First-principles data

When W_{Mo} (14-fold site) in Mo4Cr3 [Cmmm, No. 65] (sublattice concentration 1/16) is calculated with DFT-LDA (remark: doubtful: it includes the strain energy of another functional's geometry), the substitution energy is 0.00 eV. We ran r2SCAN meta-GGA on Cr_{Hf} in Hf2Ge [I4/mcm, No. 140] (sublattice concentration 1/16) (remark: doubtful) and found that its substitution energy is 1.91 eV. When Na substituting for Ca in CaSnO3 [R-3] (1 in 8) is calculated with MACE-MPA-0 (machine-learned potential), the substitution energy is 3.46 eV. We ran rev-vdW-DF2 on Si_{S} (site 7 of 7) in Ag4CdGe2S7 [Cc, No. 9] (sublattice concentration 1/14) (remark: doubtful: it includes the strain energy of another functional's geometry) and found that its substitution energy is 2.16 eV. We ran r2SCAN+rVV10 on In substituting for Si in Ge11Si [C2] (1 in 4) (remark: doubtful) and found that its substitution energy is 0.53 eV. When Sb_{Ge} (site 1 of 4) in LaYNi2Ge4 [C2, No. 5] (sublattice concentration 1/16) is calculated with GGA-PBEsol, the substitution energy is 0.49 eV. We ran HSE06 hybrid DFT on Ge substituting for Ga (site 2 of 8) in Ga8P5As3 [P3m1] (1 in 24) (remark: doubtful: it includes the strain energy of another functional's geometry) and found that its substitution energy is 1.87 eV. We ran N12 on Li substituting for Zn in Mg5ZnGa2 [P63/mmc] (1 in 6) (remark: doubtful: it includes the strain energy of another functional's geometry) and found that its substitution energy is 0.12 eV. We ran MACE-MPA-0 (machine-learned potential) on N_{O} (site 1 of 7) in Y3TaO7 [P-1, No. 2] (sublattice concentration 1/28) and found that its substitution energy is 4.14 eV. We ran r2SCAN meta-GGA on In_{Ga} in Ag2Ga2SSe3 [C2, No. 5] (sublattice concentration 1/8) and found that its substitution energy is 0.13 eV. We ran MACE-MPA-0+D3(BJ) (machine-learned potential) on In_{Zr} in a sheet of ZrPtSSe3 (sublattice concentration 1/6) and found that its substitution energy is 2.79 eV. When Sr substituting for Mo in MoP [P3m1] (1 in 18) is calculated with r2SCAN+rVV10+SOC (remark: doubtful: it includes the strain energy of another functional's geometry), the substitution energy is 3.42 eV. We ran SOGGA on K_{Li} in LiO8 [P-1, No. 2] (sublattice concentration 1/4) (remark: doubtful: it includes the strain energy of another functional's geometry) and found that its substitution energy is -0.36 eV. When Zn_{In} (site 2 of 5) in In5AlAs4Sb2 [P3m1, No. 156] (sublattice concentration 1/15) is calculated with PET-OMAD-S (machine-learned potential), the substitution energy is 0.37 eV. When Bi_{Zr} in Mg2HfZrN4 [P2/m, No. 10] (sublattice concentration 1/4) is calculated with DFT-LDA (remark: doubtful: it includes the strain energy of another functional's geometry), the substitution energy is 7.62 eV. When Sn_{Ir} in TiIrSi [Pnma, No. 62] (sublattice concentration 1/8) is calculated with OFR2 (remark: doubtful: it includes the strain energy of another functional's geometry), the substitution energy is 3.20 eV. We ran r2SCAN+rVV10+SOC on Ag_{Mg} (next to 8 Mg and 6 Zn) in Mg4Zn3 [R-3, No. 148] (sublattice concentration 1/16) and found that its substitution energy is -0.56 eV. When As_{Rh} in CrRh3 [Pm-3m, No. 221] (sublattice concentration 1/24) is calculated with SevenNet-l3i5 (machine-learned potential), the substitution energy is -0.12 eV. When P substituting for Ti in TiO2-II [Pbcn] (1 in 16) is calculated with HSE06 hybrid DFT (remark: doubtful: it includes the strain energy of another functional's geometry), the substitution energy is 5.66 eV. When Pb_{Sb} in CoNi2Sb [P4/mmm, No. 123] (sublattice concentration 1/8) is calculated with BLYP (remark: doubtful: it includes the strain energy of another functional's geometry), the substitution energy is 0.98 eV. We ran WC on P_{S} (site 2 of 4) in a sheet of Hf4ZrS8Te2 (sublattice concentration 1/24) (remark: doubtful: it includes the strain energy of another functional's geometry) and found that its substitution energy is 1.81 eV. We ran optB88-vdW on Rb_{Ba} (14-fold site) in Ba5SnGe2 [Fmmm, No. 69] (sublattice concentration 1/20) and found that its substitution energy is 0.71 eV. When Hg_{Al} (next to 3 Ir, 2 Ni and 3 Rh) in IrRhNiAl3 [P3m1, No. 156] (sublattice concentration 1/18) is calculated with PET-OMat-S (machine-learned potential), the substitution energy is 2.98 eV. We ran HSE06 hybrid DFT on a vanadium-on-Zr substitution (site 2 of 2) in Mg2Zr3O8 [C2/m, No. 12] (sublattice concentration 1/6) (remark: doubtful: it includes the strain energy of another functional's geometry) and found that its substitution energy is 2.93 eV. We ran HSE06 hybrid DFT on Hf substituting for Ba in BaLaTi2O5 [P4/mmm] (1 in 4) and found that its substitution energy is 4.22 eV. We ran r2SCAN+rVV10 on N_{S} (next to 2 Mo and 1 W) in a sheet of WMoS2Se2 (sublattice concentration 1/12) and found that its substitution energy is 1.97 eV. We ran BEEF-vdW on Au_{Zn} in BaZnGe3 [I4mm, No. 107] (sublattice concentration 1/5) (remark: doubtful: it includes the strain energy of another functional's geometry) and found that its substitution energy is -0.47 eV. When Ga substituting for Al (next to 4 P) in Al4NP3 [Amm2] (1 in 24) is calculated with r2SCAN meta-GGA, the substitution energy is 0.40 eV. When Zn substituting for Au (site 3 of 4) in Au4Ga3Sb3 [P3m1] (1 in 12) is calculated with optPBE-vdW (remark: doubtful: it includes the strain energy of another functional's geometry), the substitution energy is 0.53 eV. When Ag substituting for Mg (9-fold site) in Mg2AuGa2 [C2/m] (1 in 12) is calculated with HSE06 hybrid DFT (remark: doubtful: it includes the strain energy of another functional's geometry), the substitution energy is 0.69 eV. We ran optPBE-vdW on Nb_{Zr} (site 1 of 2) in BaSr3Zr4O12 [Pm, No. 6] (sublattice concentration 1/8) (remark: doubtful: it includes the strain energy of another functional's geometry) and found that its substitution energy is 2.82 eV. We ran mBEEF on Y_{La} in LaRuSi2 [P21/m, No. 11] (sublattice concentration 1/8) (remark: doubtful: it includes the strain energy of another functional's geometry) and found that its substitution energy is -0.08 eV.